DFT results

crystal  symmetry  system  method  remark  surface energy per unit area [J/m2]
Mg3 Sc3 Y1(0001)  P6₃/m  10.5 Å film  PET-OMAD-S (machine-learned potential)  -  1.0
Al1 Mo1 Ni1 Ta1(1 1 0)  F4̄3m  4.3 Å film  vdW-DF3-opt2  doubtful: it includes the strain energy of another functional's geometry  2.2
Cr1 W8(1 0 0)  I4/mmm  9.4 Å film  PBEsol  -  4.2
ordered ZnS₀.₅Te₀.₅(112̄0)  R3m  8.1 Å film  SCAN  doubtful: it includes the strain energy of another functional's geometry  0.3